Simulation summary

Within hybrid DFT (HSE06), Zn8S6TeSe (space group No. 6) (remark: doubtful: it includes the strain energy of another functional's geometry) is found to have an energy relative to the composition-weighted average of Zn4S3Te and Zn4S3Se in their R3m forms of 1.522 meV atom⁻¹.